Relaxed structures from a DFT study of the etch step NF3(g) → 2 F (each on 1 Sn) + NF (on 1 O) (NF3 breaking its N-F bond) on bare rutile SnO2(110)

They can include metastable forms, forms that only their symmetry keeps from distorting, and reference structures, such as a clean host or a free molecule. Many lattices were held, and may come from another functional. Learned potentials proposed many of the starting structures, and made any amorphous part.

A slab (3 F, 1 N, 96 O and 48 Sn atoms), relaxed in r2SCAN+rVV10 with the first 72 atoms held:
148
Lattice="11.7086 0 0 4.0184 10.9974 0 0 0 27.5" pbc="T T F"
O 7.163 0.916 6
O 9.784 2.749 6
O 12.405 4.582 6
O 3.318 6.415 6
O 5.939 8.248 6
O 8.56 10.081 6
Sn 5.852 0 7.164
Sn 8.473 1.833 7.164
Sn 11.095 3.666 7.164
Sn 13.716 5.498 7.164
Sn 4.628 7.331 7.164
Sn 7.25 9.164 7.164
O 9.682 0.104 7.285
O 4.644 1.728 7.286
O 12.303 1.937 7.285
O 7.265 3.561 7.286
O 3.216 3.77 7.285
O 9.886 5.394 7.286
O 5.837 5.603 7.285
O 12.507 7.226 7.286
O 8.458 7.436 7.285
O 3.42 9.059 7.286
O 11.079 9.269 7.285
O 6.041 10.892 7.286
Sn 11.706 0 7.57
Sn 2.619 1.833 7.57
Sn 5.24 3.666 7.57
Sn 7.861 5.498 7.57
Sn 10.482 7.331 7.57
Sn 13.104 9.164 7.57
O 7.163 0.916 8.616
O 9.784 2.749 8.616
O 12.405 4.582 8.616
O 3.318 6.415 8.616
O 5.939 8.248 8.616
O 8.56 10.08 8.616
O 11.706 0 9.556
O 2.619 1.833 9.556
O 5.24 3.666 9.556
O 7.861 5.499 9.556
O 10.482 7.332 9.556
O 13.103 9.165 9.556
Sn 7.163 0.916 10.634
Sn 9.784 2.749 10.634
Sn 12.405 4.582 10.634
Sn 3.317 6.415 10.634
Sn 5.939 8.248 10.634
Sn 8.56 10.081 10.634
O 9.226 0.756 10.745
O 5.099 1.077 10.744
O 11.847 2.589 10.745
O 7.72 2.91 10.744
O 2.76 4.421 10.745
O 10.341 4.743 10.744
O 5.381 6.254 10.745
O 12.962 6.576 10.744
O 8.002 8.087 10.745
O 3.875 8.409 10.744
O 10.623 9.92 10.745
O 6.496 10.242 10.744
Sn 1.308 0.916 10.898
Sn 3.929 2.749 10.898
Sn 6.551 4.582 10.898
Sn 9.172 6.415 10.898
Sn 11.793 8.248 10.898
Sn 14.414 10.081 10.898
O 11.706 0 12.166
O 2.619 1.833 12.166
O 5.24 3.666 12.166
O 7.861 5.498 12.166
O 10.482 7.331 12.166
O 13.104 9.164 12.166
O 7.172 0.92 12.723
O 9.785 2.747 12.729
O 12.399 4.574 12.722
O 3.32 6.415 12.719
O 5.94 8.247 12.721
O 8.56 10.079 12.719
Sn 5.854 0.002 13.982
Sn 8.479 1.837 14.011
Sn 11.088 3.662 14.009
Sn 13.714 5.498 13.98
Sn 4.629 7.331 13.991
Sn 7.25 9.164 13.991
O 4.682 1.673 14.139
O 7.304 3.507 14.148
O 3.177 3.827 14.148
O 9.924 5.34 14.148
O 5.797 5.66 14.149
O 12.546 7.171 14.137
O 8.419 7.493 14.149
O 3.459 9.003 14.141
O 11.04 9.326 14.147
O 6.082 10.837 14.141
O 9.644 0.159 14.156
O 12.265 1.992 14.156
Sn 2.621 1.833 14.253
Sn 5.241 3.665 14.257
Sn 7.862 5.498 14.258
Sn 10.483 7.332 14.256
Sn 13.104 9.163 14.253
Sn 4.018 10.995 14.252
O 7.15 0.919 15.331
O 12.409 4.592 15.328
O 3.315 6.418 15.333
O 5.938 8.251 15.336
O 8.558 10.086 15.333
O 9.78 2.756 15.367
O 2.634 1.822 16.279
O 5.242 3.661 16.284
O 7.858 5.502 16.284
O 10.487 7.332 16.282
O 13.111 9.144 16.277
O 4.034 10.976 16.276
Sn 7.16 0.917 17.314
Sn 12.407 4.589 17.309
Sn 3.32 6.418 17.319
Sn 5.942 8.246 17.322
Sn 8.559 10.082 17.319
Sn 9.787 2.747 17.382
O 9.182 0.794 17.555
O 5.135 1.021 17.628
O 11.826 2.649 17.576
O 7.751 2.848 17.623
O 2.724 4.479 17.607
O 10.392 4.697 17.611
O 5.345 6.309 17.613
O 13.006 6.524 17.625
O 7.967 8.143 17.613
O 3.918 8.356 17.628
O 10.585 9.975 17.608
O 6.534 10.185 17.63
Sn 1.31 0.921 17.719
Sn 3.929 2.751 17.741
Sn 6.553 4.578 17.74
Sn 9.177 6.413 17.736
Sn 11.794 8.25 17.74
Sn 14.411 10.082 17.718
O 11.681 0.037 18.898
O 2.606 1.842 18.911
O 5.233 3.675 18.915
O 7.868 5.494 18.911
O 10.481 7.338 18.913
O 13.105 9.176 18.907
F 9.74 2.673 19.745
N 10.999 2.325 20.536
F 10.528 1.335 21.296
F 11.02 3.378 21.387

A slab (3 F, 1 N, 96 O and 48 Sn atoms), relaxed in r2SCAN+rVV10 with the first 72 atoms held:
148
Lattice="11.7086 0 0 4.0184 10.9974 0 0 0 27.5" pbc="T T F"
O 7.163 0.916 6
O 9.784 2.749 6
O 12.405 4.582 6
O 3.318 6.415 6
O 5.939 8.248 6
O 8.56 10.081 6
Sn 5.852 0 7.164
Sn 8.473 1.833 7.164
Sn 11.095 3.666 7.164
Sn 13.716 5.498 7.164
Sn 4.628 7.331 7.164
Sn 7.25 9.164 7.164
O 9.682 0.104 7.285
O 4.644 1.728 7.286
O 12.303 1.937 7.285
O 7.265 3.561 7.286
O 3.216 3.77 7.285
O 9.886 5.394 7.286
O 5.837 5.603 7.285
O 12.507 7.226 7.286
O 8.458 7.436 7.285
O 3.42 9.059 7.286
O 11.079 9.269 7.285
O 6.041 10.892 7.286
Sn 11.706 0 7.57
Sn 2.619 1.833 7.57
Sn 5.24 3.666 7.57
Sn 7.861 5.498 7.57
Sn 10.482 7.331 7.57
Sn 13.104 9.164 7.57
O 7.163 0.916 8.616
O 9.784 2.749 8.616
O 12.405 4.582 8.616
O 3.318 6.415 8.616
O 5.939 8.248 8.616
O 8.56 10.08 8.616
O 11.706 0 9.556
O 2.619 1.833 9.556
O 5.24 3.666 9.556
O 7.861 5.499 9.556
O 10.482 7.332 9.556
O 13.103 9.165 9.556
Sn 7.163 0.916 10.634
Sn 9.784 2.749 10.634
Sn 12.405 4.582 10.634
Sn 3.317 6.415 10.634
Sn 5.939 8.248 10.634
Sn 8.56 10.081 10.634
O 9.226 0.756 10.745
O 5.099 1.077 10.744
O 11.847 2.589 10.745
O 7.72 2.91 10.744
O 2.76 4.421 10.745
O 10.341 4.743 10.744
O 5.381 6.254 10.745
O 12.962 6.576 10.744
O 8.002 8.087 10.745
O 3.875 8.409 10.744
O 10.623 9.92 10.745
O 6.496 10.242 10.744
Sn 1.308 0.916 10.898
Sn 3.929 2.749 10.898
Sn 6.551 4.582 10.898
Sn 9.172 6.415 10.898
Sn 11.793 8.248 10.898
Sn 14.414 10.081 10.898
O 11.706 0 12.166
O 2.619 1.833 12.166
O 5.24 3.666 12.166
O 7.861 5.498 12.166
O 10.482 7.331 12.166
O 13.104 9.164 12.166
O 7.17 0.923 12.723
O 9.782 2.75 12.73
O 12.396 4.577 12.722
O 3.317 6.417 12.718
O 5.938 8.25 12.721
O 8.558 10.082 12.719
Sn 5.854 0.002 13.982
Sn 8.478 1.837 14.012
Sn 11.087 3.662 14.01
Sn 13.713 5.497 13.981
Sn 4.628 7.332 13.991
Sn 7.249 9.165 13.991
O 4.682 1.672 14.145
O 3.176 3.827 14.141
O 5.796 5.66 14.143
O 12.546 7.17 14.144
O 8.418 7.494 14.143
O 3.458 9.003 14.146
O 11.04 9.326 14.141
O 6.081 10.837 14.146
O 9.644 0.159 14.151
O 12.264 1.992 14.15
O 7.303 3.507 14.154
O 9.923 5.34 14.154
Sn 11.706 0 14.253
Sn 2.619 1.834 14.254
Sn 5.239 3.666 14.256
Sn 7.86 5.5 14.258
Sn 10.482 7.333 14.256
Sn 13.102 9.164 14.253
O 7.156 0.911 15.332
O 12.413 4.585 15.329
O 3.317 6.413 15.332
O 5.94 8.247 15.335
O 8.562 10.081 15.333
O 9.785 2.748 15.37
O 2.625 1.831 16.28
O 5.231 3.671 16.282
O 7.85 5.513 16.282
O 10.48 7.344 16.281
O 13.103 9.156 16.277
O 4.024 10.987 16.277
Sn 7.162 0.914 17.316
Sn 12.409 4.585 17.311
Sn 3.321 6.414 17.318
Sn 5.941 8.246 17.321
Sn 8.561 10.079 17.319
Sn 9.783 2.753 17.386
O 9.182 0.8 17.593
O 5.135 1.02 17.617
O 11.821 2.65 17.607
O 7.745 2.851 17.594
O 2.723 4.478 17.617
O 10.39 4.702 17.583
O 5.344 6.31 17.624
O 13.005 6.523 17.614
O 7.964 8.142 17.624
O 3.915 8.354 17.613
O 10.585 9.975 17.62
O 6.534 10.186 17.617
Sn 1.31 0.92 17.722
Sn 3.93 2.749 17.741
Sn 6.552 4.578 17.736
Sn 9.177 6.413 17.734
Sn 11.794 8.248 17.741
Sn 14.411 10.079 17.718
O 11.696 0.012 18.898
O 2.613 1.832 18.911
O 5.239 3.667 18.913
O 7.875 5.481 18.907
O 10.484 7.33 18.913
O 13.109 9.168 18.908
F 9.696 2.782 19.751
N 10.79 2.119 20.592
F 10.108 1.08 21.082
F 10.814 2.984 21.631

A slab (3 F, 1 N, 96 O and 48 Sn atoms), relaxed in r2SCAN+rVV10 with the first 72 atoms held:
148
Lattice="11.7086 0 0 4.0184 10.9974 0 0 0 27.5" pbc="T T F"
O 7.163 0.916 6
O 9.784 2.749 6
O 12.405 4.582 6
O 3.318 6.415 6
O 5.939 8.248 6
O 8.56 10.081 6
Sn 5.852 0 7.164
Sn 8.473 1.833 7.164
Sn 11.095 3.666 7.164
Sn 13.716 5.498 7.164
Sn 4.628 7.331 7.164
Sn 7.25 9.164 7.164
O 9.682 0.104 7.285
O 4.644 1.728 7.286
O 12.303 1.937 7.285
O 7.265 3.561 7.286
O 3.216 3.77 7.285
O 9.886 5.394 7.286
O 5.837 5.603 7.285
O 12.507 7.226 7.286
O 8.458 7.436 7.285
O 3.42 9.059 7.286
O 11.079 9.269 7.285
O 6.041 10.892 7.286
Sn 11.706 0 7.57
Sn 2.619 1.833 7.57
Sn 5.24 3.666 7.57
Sn 7.861 5.498 7.57
Sn 10.482 7.331 7.57
Sn 13.104 9.164 7.57
O 7.163 0.916 8.616
O 9.784 2.749 8.616
O 12.405 4.582 8.616
O 3.318 6.415 8.616
O 5.939 8.248 8.616
O 8.56 10.08 8.616
O 11.706 0 9.556
O 2.619 1.833 9.556
O 5.24 3.666 9.556
O 7.861 5.499 9.556
O 10.482 7.332 9.556
O 13.103 9.165 9.556
Sn 7.163 0.916 10.634
Sn 9.784 2.749 10.634
Sn 12.405 4.582 10.634
Sn 3.317 6.415 10.634
Sn 5.939 8.248 10.634
Sn 8.56 10.081 10.634
O 9.226 0.756 10.745
O 5.099 1.077 10.744
O 11.847 2.589 10.745
O 7.72 2.91 10.744
O 2.76 4.421 10.745
O 10.341 4.743 10.744
O 5.381 6.254 10.745
O 12.962 6.576 10.744
O 8.002 8.087 10.745
O 3.875 8.409 10.744
O 10.623 9.92 10.745
O 6.496 10.242 10.744
Sn 1.308 0.916 10.898
Sn 3.929 2.749 10.898
Sn 6.551 4.582 10.898
Sn 9.172 6.415 10.898
Sn 11.793 8.248 10.898
Sn 14.414 10.081 10.898
O 11.706 0 12.166
O 2.619 1.833 12.166
O 5.24 3.666 12.166
O 7.861 5.498 12.166
O 10.482 7.331 12.166
O 13.104 9.164 12.166
O 7.207 0.912 12.724
O 12.394 4.538 12.724
O 3.328 6.458 12.724
O 8.515 10.086 12.723
O 9.802 2.723 12.752
O 5.92 8.275 12.752
Sn 5.852 0.001 13.951
Sn 13.715 5.5 13.952
O 4.697 1.682 14.093
Sn 8.486 1.846 14.06
O 7.304 3.509 14.143
Sn 11.077 3.658 14.06
O 3.19 3.838 14.097
O 9.922 5.339 14.143
O 5.8 5.659 14.145
O 12.532 7.161 14.094
Sn 4.644 7.34 14.058
O 8.418 7.49 14.145
Sn 7.235 9.153 14.059
O 11.025 9.317 14.098
O 9.657 0.147 14.225
Sn 2.645 1.852 14.199
O 12.271 1.974 14.226
O 3.451 9.024 14.224
Sn 13.077 9.146 14.2
O 6.063 10.851 14.226
Sn 11.705 0 14.258
Sn 5.247 3.67 14.258
Sn 7.861 5.499 14.263
Sn 10.475 7.326 14.258
O 7.135 0.898 15.321
O 12.432 4.602 15.321
O 3.287 6.404 15.323
O 8.582 10.106 15.32
O 9.783 2.751 15.43
O 5.936 8.25 15.429
O 2.761 1.926 16.195
O 12.973 9.063 16.198
O 5.247 3.666 16.284
O 7.861 5.498 16.279
O 10.48 7.324 16.283
O 15.723 10.996 16.44
Sn 7.156 0.913 17.31
Sn 12.411 4.587 17.31
Sn 3.309 6.417 17.312
Sn 8.562 10.09 17.309
O 11.893 2.612 17.447
O 9.189 0.722 17.45
Sn 1.475 1.036 17.455
Sn 9.791 2.739 17.527
Sn 5.94 8.248 17.521
O 3.837 8.391 17.482
Sn 14.242 9.964 17.468
O 6.528 10.272 17.468
O 5.133 1.027 17.63
O 7.728 2.823 17.571
O 2.723 4.475 17.622
O 10.42 4.706 17.571
O 5.301 6.289 17.56
O 12.997 6.526 17.63
O 7.999 8.174 17.556
O 10.586 9.974 17.617
Sn 6.559 4.586 17.733
Sn 9.164 6.408 17.733
Sn 3.988 2.794 17.77
Sn 11.728 8.207 17.768
O 2.606 1.826 18.853
O 5.265 3.694 18.947
O 7.857 5.503 18.899
O 10.444 7.318 18.947
O 13.104 9.174 18.858
O 4.117 10.938 19.324
F 9.996 2.452 19.433
F 5.776 8.5 19.445
N 4.508 10.649 20.393
F 3.593 9.795 21.006

A slab (3 F, 1 N, 96 O and 48 Sn atoms), relaxed in r2SCAN+rVV10 with the first 72 atoms held:
148
Lattice="11.7086 0 0 4.0184 10.9974 0 0 0 27.5" pbc="T T F"
O 7.163 0.916 6
O 9.784 2.749 6
O 12.405 4.582 6
O 3.318 6.415 6
O 5.939 8.248 6
O 8.56 10.081 6
Sn 5.852 0 7.164
Sn 8.473 1.833 7.164
Sn 11.095 3.666 7.164
Sn 13.716 5.498 7.164
Sn 4.628 7.331 7.164
Sn 7.25 9.164 7.164
O 9.682 0.104 7.285
O 4.644 1.728 7.286
O 12.303 1.937 7.285
O 7.265 3.561 7.286
O 3.216 3.77 7.285
O 9.886 5.394 7.286
O 5.837 5.603 7.285
O 12.507 7.226 7.286
O 8.458 7.436 7.285
O 3.42 9.059 7.286
O 11.079 9.269 7.285
O 6.041 10.892 7.286
Sn 11.706 0 7.57
Sn 2.619 1.833 7.57
Sn 5.24 3.666 7.57
Sn 7.861 5.498 7.57
Sn 10.482 7.331 7.57
Sn 13.104 9.164 7.57
O 7.163 0.916 8.616
O 9.784 2.749 8.616
O 12.405 4.582 8.616
O 3.318 6.415 8.616
O 5.939 8.248 8.616
O 8.56 10.08 8.616
O 11.706 0 9.556
O 2.619 1.833 9.556
O 5.24 3.666 9.556
O 7.861 5.499 9.556
O 10.482 7.332 9.556
O 13.103 9.165 9.556
Sn 7.163 0.916 10.634
Sn 9.784 2.749 10.634
Sn 12.405 4.582 10.634
Sn 3.317 6.415 10.634
Sn 5.939 8.248 10.634
Sn 8.56 10.081 10.634
O 9.226 0.756 10.745
O 5.099 1.077 10.744
O 11.847 2.589 10.745
O 7.72 2.91 10.744
O 2.76 4.421 10.745
O 10.341 4.743 10.744
O 5.381 6.254 10.745
O 12.962 6.576 10.744
O 8.002 8.087 10.745
O 3.875 8.409 10.744
O 10.623 9.92 10.745
O 6.496 10.242 10.744
Sn 1.308 0.916 10.898
Sn 3.929 2.749 10.898
Sn 6.551 4.582 10.898
Sn 9.172 6.415 10.898
Sn 11.793 8.248 10.898
Sn 14.414 10.081 10.898
O 11.706 0 12.166
O 2.619 1.833 12.166
O 5.24 3.666 12.166
O 7.861 5.498 12.166
O 10.482 7.331 12.166
O 13.104 9.164 12.166
O 7.167 0.924 12.722
O 9.782 2.752 12.728
O 12.396 4.58 12.722
O 3.316 6.418 12.719
O 5.937 8.25 12.721
O 8.557 10.083 12.719
Sn 5.851 0.004 13.982
Sn 8.476 1.84 14.007
Sn 11.088 3.666 14.007
Sn 13.711 5.5 13.984
Sn 4.626 7.335 13.991
Sn 7.247 9.167 13.992
O 4.68 1.675 14.146
O 12.262 1.995 14.149
O 3.174 3.829 14.141
O 5.794 5.663 14.143
O 12.544 7.173 14.145
O 8.417 7.496 14.143
O 3.457 9.006 14.147
O 11.038 9.328 14.142
O 6.079 10.839 14.146
O 9.642 0.162 14.15
O 7.301 3.51 14.154
O 9.922 5.342 14.153
Sn 11.705 0.003 14.256
Sn 2.617 1.836 14.257
Sn 5.237 3.669 14.254
Sn 7.859 5.503 14.256
Sn 10.48 7.335 14.257
Sn 13.101 9.167 14.254
O 7.154 0.914 15.329
O 12.41 4.589 15.332
O 3.315 6.417 15.334
O 5.936 8.251 15.337
O 8.558 10.084 15.334
O 9.783 2.752 15.36
O 2.62 1.835 16.283
O 5.226 3.678 16.279
O 7.85 5.519 16.281
O 10.477 7.345 16.283
O 13.102 9.16 16.279
O 4.022 10.992 16.281
Sn 7.156 0.922 17.312
Sn 12.404 4.591 17.317
Sn 3.314 6.423 17.32
Sn 5.934 8.255 17.323
Sn 8.554 10.086 17.32
Sn 9.781 2.758 17.369
O 9.176 0.809 17.589
O 5.132 1.027 17.616
O 11.817 2.656 17.599
O 7.743 2.86 17.582
O 2.721 4.485 17.622
O 10.385 4.705 17.595
O 5.339 6.316 17.622
O 12.999 6.53 17.619
O 7.958 8.147 17.623
O 3.909 8.361 17.621
O 10.579 9.982 17.618
O 6.529 10.193 17.621
Sn 1.302 0.927 17.739
Sn 3.926 2.755 17.74
Sn 6.546 4.586 17.724
Sn 9.171 6.419 17.739
Sn 11.788 8.256 17.74
Sn 14.407 10.089 17.725
O 11.683 0.025 18.908
O 2.617 1.837 18.914
O 5.249 3.662 18.91
O 7.868 5.48 18.907
O 10.476 7.342 18.914
O 13.095 9.185 18.91
F 9.781 2.769 19.753
N 8.652 2.005 20.386
F 9.343 1.21 21.218
F 8.151 2.951 21.195

A slab (3 F, 1 N, 96 O and 48 Sn atoms), relaxed in r2SCAN+rVV10 with the first 72 atoms held:
148
Lattice="11.7086 0 0 4.0184 10.9974 0 0 0 27.5" pbc="T T F"
O 7.163 0.916 6
O 9.784 2.749 6
O 12.405 4.582 6
O 3.318 6.415 6
O 5.939 8.248 6
O 8.56 10.081 6
Sn 5.852 0 7.164
Sn 8.473 1.833 7.164
Sn 11.095 3.666 7.164
Sn 13.716 5.498 7.164
Sn 4.628 7.331 7.164
Sn 7.25 9.164 7.164
O 9.682 0.104 7.285
O 4.644 1.728 7.286
O 12.303 1.937 7.285
O 7.265 3.561 7.286
O 3.216 3.77 7.285
O 9.886 5.394 7.286
O 5.837 5.603 7.285
O 12.507 7.226 7.286
O 8.458 7.436 7.285
O 3.42 9.059 7.286
O 11.079 9.269 7.285
O 6.041 10.892 7.286
Sn 11.706 0 7.57
Sn 2.619 1.833 7.57
Sn 5.24 3.666 7.57
Sn 7.861 5.498 7.57
Sn 10.482 7.331 7.57
Sn 13.104 9.164 7.57
O 7.163 0.916 8.616
O 9.784 2.749 8.616
O 12.405 4.582 8.616
O 3.318 6.415 8.616
O 5.939 8.248 8.616
O 8.56 10.08 8.616
O 11.706 0 9.556
O 2.619 1.833 9.556
O 5.24 3.666 9.556
O 7.861 5.499 9.556
O 10.482 7.332 9.556
O 13.103 9.165 9.556
Sn 7.163 0.916 10.634
Sn 9.784 2.749 10.634
Sn 12.405 4.582 10.634
Sn 3.317 6.415 10.634
Sn 5.939 8.248 10.634
Sn 8.56 10.081 10.634
O 9.226 0.756 10.745
O 5.099 1.077 10.744
O 11.847 2.589 10.745
O 7.72 2.91 10.744
O 2.76 4.421 10.745
O 10.341 4.743 10.744
O 5.381 6.254 10.745
O 12.962 6.576 10.744
O 8.002 8.087 10.745
O 3.875 8.409 10.744
O 10.623 9.92 10.745
O 6.496 10.242 10.744
Sn 1.308 0.916 10.898
Sn 3.929 2.749 10.898
Sn 6.551 4.582 10.898
Sn 9.172 6.415 10.898
Sn 11.793 8.248 10.898
Sn 14.414 10.081 10.898
O 11.706 0 12.166
O 2.619 1.833 12.166
O 5.24 3.666 12.166
O 7.861 5.498 12.166
O 10.482 7.331 12.166
O 13.104 9.164 12.166
O 7.171 0.923 12.722
O 9.784 2.75 12.73
O 12.397 4.577 12.723
O 3.318 6.416 12.719
O 5.938 8.249 12.721
O 8.558 10.081 12.718
Sn 5.854 0.003 13.98
Sn 8.479 1.839 14.01
Sn 11.089 3.663 14.011
Sn 13.713 5.498 13.982
Sn 4.628 7.332 13.991
Sn 7.249 9.165 13.991
O 4.683 1.673 14.142
O 3.176 3.828 14.143
O 5.796 5.661 14.145
O 12.546 7.172 14.144
O 8.419 7.495 14.145
O 3.458 9.004 14.144
O 11.039 9.326 14.143
O 6.081 10.837 14.144
O 9.644 0.161 14.152
O 12.265 1.993 14.152
O 7.303 3.508 14.152
O 9.924 5.341 14.152
Sn 11.707 0 14.253
Sn 2.62 1.834 14.252
Sn 5.239 3.667 14.256
Sn 7.861 5.501 14.258
Sn 10.483 7.333 14.257
Sn 13.103 9.165 14.253
O 7.156 0.913 15.329
O 12.41 4.591 15.331
O 3.316 6.417 15.333
O 5.938 8.25 15.336
O 8.561 10.084 15.332
O 9.783 2.752 15.368
O 2.631 1.829 16.277
O 5.233 3.672 16.281
O 7.854 5.514 16.283
O 10.483 7.341 16.283
O 13.106 9.158 16.279
O 4.026 10.985 16.277
Sn 7.158 0.921 17.31
Sn 12.407 4.589 17.315
Sn 3.318 6.421 17.32
Sn 5.94 8.25 17.321
Sn 8.559 10.085 17.318
Sn 9.784 2.755 17.383
O 9.178 0.806 17.597
O 5.134 1.024 17.619
O 11.825 2.65 17.574
O 7.744 2.854 17.593
O 2.723 4.483 17.614
O 10.389 4.702 17.604
O 5.343 6.314 17.62
O 13.004 6.528 17.622
O 7.964 8.147 17.62
O 3.916 8.36 17.624
O 10.584 9.98 17.613
O 6.532 10.19 17.62
Sn 1.311 0.926 17.718
Sn 3.929 2.755 17.739
Sn 6.552 4.583 17.735
Sn 9.176 6.418 17.738
Sn 11.794 8.254 17.74
Sn 14.411 10.088 17.721
O 11.689 0.036 18.899
O 2.612 1.839 18.908
O 5.239 3.672 18.912
O 7.871 5.489 18.909
O 10.481 7.344 18.914
O 13.106 9.179 18.91
F 9.835 2.847 19.733
N 9.915 1.568 20.571
F 11.09 1.764 21.172
F 9.022 1.89 21.535
